transition-state theory on ωB97M-V//r²SCAN+rVV10 predicts that the reaction [C4H12NSi]* + Ru(tmm)(CO)3 → [C4H12NSi]Ru(tmm)(CO)2* + CO (Ru(tmm)(CO)3 = tricarbonyl(trimethylenemethane)ruthenium) at a full inhibitor layer of bis(dimethylamino)dimethylsilane (bound by SiMe2(NMe2)2 + H* → SiC4H12N* + C2H7N; 3.1 per nm²), less one molecule per cell, on amorphous Ta$_2$O$_5$ surface bearing 4.7 OH groups per nm² (cell footprint 1.27 nm², gas pressure set to 10 Pa) (remark: not checked against measurements; an unconfirmed saddle; one patch of a glass that a learned potential made; the slab has a lower form; with estimated vibrations) has a log10[k(250 °C)/s⁻¹] for the adsorbed precursor state reacting of -4.7.

r²SCAN on r²SCAN+rVV10 geometries gives the reaction Si-CH3 + NH3 → Si-NH2 + CH4 of one molecule with one Si-CH3 bond in OSG (SiCOH) with one methyl group per three Si atoms (modeled as Si$_{30}$C$_{10}$O$_{55}$H$_{30}$) (attack at the Si of one SiO3C1 unit, 1.83 Å bond picked for low final-state energy, leaving C attached to 3 H and 1 Si at 109°, 112° and 113° to this bond) (remark: barely checked against measurements; the glass is a bond-switching model; probably about 0.2 eV too low, to judge by coupled cluster on molecules) a ΔE‡ (relative to the separated gas molecule and glass) of 2.23 eV and an E$_{TS}$ − E(lowest state of the molecule beside the bond) of 2.03 eV.

HSE06 on r²SCAN geometries predicts that a Zn atom (bonded to 4 O at 1.89 to 2.02 Å) in amorphous InGaZnO4 of low density (5.53 g/cm³) (defect-free, quenched sample 8) (remark: such values missed their lab check; a learned potential made the glass) has a nuclear quadrupole coupling constant C_Q of ⁶⁷Zn of -21.7 MHz.

B2GP-PLYP-D3(BJ)//ωB97X-D3(BJ) gives the gas-phase DI channel e⁻ + SnH(CF$_3$) → 2e⁻ + Sn(CF$_3$)⁺ + H (remark: not checked against measurements) a thermodynamic threshold (T = 0 K) of 10.19 eV.

ωB97M-V//PBE0-D3(BJ) predicts that the gas-phase reaction SbMe2(iBu) → SbMe2 + iBu has a BDE_298 of 238.1 kJ mol⁻¹, a G(products) − G(reactants) at 298 K and 1 bar of 182 kJ mol⁻¹, a G(products) − G(reactants) at 500 K and 1 bar of 142 kJ mol⁻¹ and a G(products) − G(reactants) at 700 K and 1 bar of 102 kJ mol⁻¹.

PBE0-D3(BJ) predicts that the gas-phase reaction SiCl(OH)3 → SiCl(OH)2 + OH (remark: not checked against measurements) has a BDE_298 of 538.6 kJ mol⁻¹ and a molar reaction entropy Δ_rS_m at 298 K and 1 bar of 166 J/(mol K).

LDA gives antipolar orthorhombic (Pbca) ZrO$_2$ doped with 3.12 cat.% Mg, charge-compensated by oxygen vacancies on 1.56% of the O sites (lattice-matched to the polar phase's (001) plane under -1% biaxial strain, own minimum-energy orientation, cation disorder from a single Zr$_{31}$MgO$_{63}$ SQS) (remark: not checked against measurements) a smallest pseudocubic lattice constant of 4.964 Å, an intermediate pseudocubic lattice constant of 5.068 Å and a largest of the three pseudocubic cell lengths of 5.151 Å.

LAK ΔSCF on r²SCAN geometries gives an O atom (bonded to 1 Ti at 1.90 Å and 2 Hf at 1.98 to 2.38 Å; 3.0 Å from the defect's centre; 2.3 Å into the amorphous HfO2 from the electrode's outer plane) at interstitial Cl (2.3 Å into the amorphous HfO2 from the electrode's outer plane) in a stack of amorphous HfO2 between TiN(001) electrodes with 5.2 more O per nm² (remark: atoms' shifts narrowly missed their lab check; one small model of the interface; the stack has a lower, rebuilt form; includes a wider rearrangement of the stack; the shift's zero is unsure by a few tenths of an eV) an O 1s binding energy shift with respect to the average in defect-free amorphous HfO$_2$ at 3–5.5 Å from the metal of -0.35 eV.

transition-state theory on r²SCAN+rVV10 predicts that the reaction Si-CH3 + H2O → Si-OH + CH4 of one molecule with one Si-CH3 bond in organosilicate glass (SiCOH) with two methyl groups to three Si (modelled as Si27C18O45H54) (at one 1.84 Å bond picked as typical, with the attacked Si bonded to 3 O and 1 C, and the leaving C to 3 H and 1 Si at angles of 110°, 111° and 111° to the bond) (remark: not checked against measurements; the glass is a bond-switching model; may be several orders of magnitude too high; no tunnelling or back reaction) has a lg k at 25 °C (rate constant k in s⁻¹, reactant molecule already beside the bond) of -22.7 and a decadic logarithm of the rate in s⁻¹, normalised per bond, with the dissolved molecules in equilibrium with 1 bar of gas at 25 °C of -23.5.

a mean-field microkinetic model on optB88-vdW//rev-vdW-DF2 (worse than guessing on published processes) predicts that thermal ALD of CoSi2 on Si-terminated CoSi2(111) from Co(acac)3, then SiCl4, then H2 (doses: 10 Pa for 2 s then 100 Pa for 10 s then 100 Pa for 10 s, with 5 s purges, acac: acetylacetonate) (remark: this model missed its lab check; growth from the precursor alone may be false; the model has no sink for the precursor's carbon, so any that stays limits growth; no growth of CoSi2, with solid SiO2 favoured; that may be false, as this functional puts deposition too far uphill) has a net growth per cycle of cobalt at a deposition temperature of 100 °C of 0.00 atoms/nm² and a net growth per cycle of silicon at a deposition temperature of 100 °C of 0.00 atoms/nm².

ωB97M-V/SMD//B3LYP-D4 predicts that H$_3$PO$_4$-induced splitting of SiF$_3$-OSi(OH)$_2$F (SiO$_2$ model cluster) at its Si–O bond under aqueous conditions (with 3 extra explicit water molecules and 1 M etchant, via an associative route) (remark: this method missed its lab check; in ωB97M-V/SMD it lies below a neighboring minimum, so is no barrier from that side) has a free energy of the H-transfer transition state TS3 relative to the isolated reactants at 25 °C of 23.1 kJ mol⁻¹.

HSE06 on r²SCAN geometries gives an O atom (bonded to 2 In and 2 Ga; to 2 In and 1 Ga without the defect; 3.79 Å from the defect) at interstitial H (charge -1; as a hydroxyl; nearest metals Ga at 2.3 Å, Ga at 2.5 Å, In at 2.7 Å, Ga at 2.9 Å and In at 3.1 Å) in indium gallium oxide (amorphous, 1 In per 2 Ga) (remark: such values missed their lab check; a learned potential made the glass; metals trap two of the electrons, and in HSE06 such forms are almost never as stable as charge +1) a ¹⁷O quadrupole coupling constant (C_Q) of 1.79 MHz.